We ran SevenNet-l3i5 (machine-learned potential) on In5Al2As4Bi3 (#160) and found that its energy of formation is -0.10 eV/atom.

We ran PET-OMat-S (machine-learned potential) on FeGa2 (Fm-3m) (remark: not the ground state) and found that its energy of formation is 0.06 eV/atom.

When KRhS2 (#164) is calculated with PBEsol, the energy of formation is -0.82 eV/atom.

When SrMgSi (Pnma) is calculated with HSE06, the energy of formation is -0.43 eV/atom.